Calculated properties

formula; case; method; remark; distance between the molybdenum solute and its closest carbon neighbor [Å]; distance between the molybdenum solute and its closest silicon neighbor [Å]; distance between the molybdenum solute and its closest aluminum neighbor [Å]; distance between the molybdenum solute and its closest ruthenium neighbor [Å]; Bader charge of the molybdenum solute [e]; Hirshfeld magnetic moment of the Mo solute [Bohr magnetons]
molybdenum on Ru sites in the RuAl(110) / Si-terminated 3C-SiC(111) coincidence interface; solute at its lowest-energy site, one per 1.64 nm², with SiC strained 0.8% and -1.3% to fit a 13:20 surface-cell match at 16.1° rotation; r²SCAN; "an idealized interface, with no sites tried inside the SiC; the host has moments that may be an artifact"; 2.40; 2.54; 2.64; 2.85; -0.30; 0.32